r2SCAN gives cubic Ra<sub>2</sub>CeRuO<sub>6</sub> (Fm-3m, #225) a volume of 15 Å³ per atom.

r2SCAN+rVV10 gives trigonal LaZnAsTe (P3m1, #156) a volume of 28 Å³ per atom.

r2SCAN+rVV10 predicts that trigonal KNa<sub>5</sub>Si<sub>4</sub>B<sub>12</sub> (P3m1, #156) has a volume of 14 Å³ per atom.

r2SCAN predicts that tetragonal NbGeSb (P4/nmm, #129) has a volume of 19 Å³ per atom.

r2SCAN gives hexagonal K<sub>2</sub>PdS (P6<sub>3</sub>/mmc, #194) a volume of 28 Å³ per atom.

r2SCAN predicts that cubic PtBe (P2<sub>1</sub>3, #198) has a volume of 12 Å³ per atom.

r2SCAN gives monoclinic Ba<sub>4</sub>SnGe (P2<sub>1</sub>/m, #11) a volume of 42 Å³ per atom.

r2SCAN predicts that monoclinic Pd<sub>6</sub>TlBi<sub>11</sub> (Cm, #8) has a volume of 26 Å³ per atom.

r2SCAN gives hexagonal B<sub>5</sub>O<sub>3</sub>N<sub>3</sub> (P-62m, #189) a volume of 10 Å³ per atom.

HSE06 predicts that cubic Si<sub>3</sub>As<sub>4</sub> (P-43m, #215) has a volume of 21 Å³ per atom.

HSE06 gives triclinic Mg<sub>23</sub>RuMo<sub>8</sub>O<sub>48</sub> (P1, #1) a volume of 10 Å³ per atom.

r2SCAN predicts that monoclinic HfGe<sub>3</sub>O<sub>8</sub> (P2/c, #13) has a volume of 10 Å³ per atom.

r2SCAN predicts that orthorhombic Mg<sub>3</sub>HgB<sub>6</sub>O<sub>13</sub> (Cmc2<sub>1</sub>, #36) has a volume of 9 Å³ per atom.

r2SCAN predicts that cubic CsNa<sub>2</sub> (Fd-3m, #227) has a volume of 59 Å³ per atom.

r2SCAN gives monoclinic Cu<sub>17</sub>S<sub>8</sub> (P2, #3) a volume of 14 Å³ per atom.

PBEsol gives monoclinic Zn<sub>12</sub>As<sub>7</sub>Te<sub>2</sub> (C2/m, #12) a volume of 21 Å³ per atom.

r2SCAN predicts that Hf3ZrC3N (P63mc) has a volume of 12 Å³ per atom.

r2SCAN predicts that ScSbS3 (Pnma) has a volume of 24 Å³ per atom.

r2SCAN predicts that tetragonal Li<sub>8</sub>Cu<sub>7</sub>In<sub>16</sub>S<sub>32</sub> (P-4, #81) (NSP calculation) has a volume of 22 Å³ per atom.

r2SCAN predicts that monoclinic CdZnP<sub>4</sub> (Pc, #7) has a volume of 21 Å³ per atom.

r2SCAN gives tetragonal Mg<sub>14</sub>BeAl (P4/mmm, #123) a volume of 21 Å³ per atom.

r2SCAN+rVV10 predicts that W2TeSe3 (P-3m1) has a volume of 22 Å³ per atom.

r2SCAN+rVV10 predicts that rhombohedral Ta<sub>16</sub>S<sub>33</sub> (R3m, #160) has a volume of 20 Å³ per atom.

r2SCAN predicts that triclinic Bi<sub>4</sub>AuMo<sub>2</sub>ReO<sub>16</sub> (P1, #1) has a volume of 14 Å³ per atom.